Q: What does DFT (PBEsol) give for tetragonal Fe2RhCo [P4/mmm] ([100], [001] shear strain component = +3.38%)?
A: The average nearest-neighbor distance ⟨dNN⟩ is 2.447 angstrom, the d_min(Rh–first shell) is 2.539 angstrom and the largest Rh–ligand distance in the first coordination shell is 2.907 angstrom.

Q: What does DFT (PBE) give for LaScAl2O6 [P21/c] (on the lattice of LuScAl2O6)?
A: The average nearest-neighbor distance ⟨dNN⟩ is 1.859 angstrom and the ⟨d⟩ from the La site to its 4 NNs is 2.342 angstrom.

Task: estimate the DFT-LDA result for a 2D form of GeBi2STe3 (εyy = +4.5%, other strain components zero, y in-plane and ⊥ shortest lattice vector).
Answer: average nearest-neighbor distance ⟨dNN⟩ 2.894 angstrom, thickness t measured between outermost atomic centres 10.26 angstrom, d_min(Ge–first shell) 2.790 angstrom and largest Ge–ligand distance in the first coordination shell 3.052 angstrom

Task: estimate the DFT (PBE) result for hexagonal HfWN2 [P-6] (-2.25% biaxial strain parallel to (0001), zero out-of-plane strain).
Answer: average nearest-neighbor distance ⟨dNN⟩ 2.072 angstrom, d_min(N–first shell) 1.989 angstrom and largest N–ligand distance in the first coordination shell 2.189 angstrom

Task: estimate the DFT (PBEsol) result for tetragonal TaVC2 [P4/mmm] (at the lattice parameters of TaNbC2).
Answer: average nearest-neighbor distance ⟨dNN⟩ 2.217 angstrom and ⟨d⟩ from the V site to its 6 NNs 2.223 angstrom

Task: estimate the DFT (PBE) result for a 2D form of HfS2 (hafnium(IV) sulfide) (uniaxially strained by -1% along a shortest lattice vector).
Answer: average nearest-neighbor distance ⟨dNN⟩ 2.550 angstrom, thickness t measured between outermost atomic centres 2.904 angstrom, d_min(Hf–first shell) 2.550 angstrom, largest Hf–ligand distance in the first coordination shell 2.558 angstrom and lateral strain ε_lat (in-plane) 0.184 %

Task: estimate the r2SCAN+D3(BJ) result for trigonal ZrSnS3Se [P3m1] (+1.5% biaxial strain parallel to (0001), zero out-of-plane strain).
Answer: average nearest-neighbor distance ⟨dNN⟩ 2.603 angstrom, d_min(Sn–first shell) 2.595 angstrom and largest Sn–ligand distance in the first coordination shell 2.596 angstrom

Task: estimate the DFT (PBEsol) result for a sheet of MnCrS2Br2 (on the lattice of CoCrS2Br2).
Answer: average nearest-neighbor distance ⟨dNN⟩ 2.352 angstrom, thickness t measured between outermost atomic centres 5.598 angstrom and ⟨d⟩ from the Mn site to its 6 NNs 2.358 angstrom

Q: What does DFT (PBE) give for a 2D form of VHfS2Se2 (biaxial in-plane strain ε = +1%)?
A: The average nearest-neighbor distance ⟨dNN⟩ is 2.490 angstrom, the thickness t measured between outermost atomic centres is 3.287 angstrom and the d_min(V–first shell) is 2.420 angstrom.

Q: What does DFT (PBEsol) give for rhombohedral CdGeO3 (cadmium metagermanate) [R-3c] (+2% biaxial strain parallel to (0001), zero out-of-plane strain)?
A: The average nearest-neighbor distance ⟨dNN⟩ is 2.004 angstrom, the d_min(O–first shell) is 1.950 angstrom and the largest O–ligand distance in the first coordination shell is 1.950 angstrom.

Task: estimate the rev-vdW-DF2 result for MnBiTe3 [C2/m] (+1.5% shear strain between [001] and [010]).
Answer: average nearest-neighbor distance ⟨dNN⟩ 2.758 angstrom, d_min(Bi–first shell) 3.069 angstrom and largest Bi–ligand distance in the first coordination shell 3.106 angstrom

Q: What does DFT-LDA give for orthorhombic HfSn2GeO8 [Cmm2] (+3% strain along [100], no Poisson relaxation)?
A: The average nearest-neighbor distance ⟨dNN⟩ is 1.983 angstrom, the d_min(Ge–first shell) is 1.901 angstrom and the largest Ge–ligand distance in the first coordination shell is 1.966 angstrom.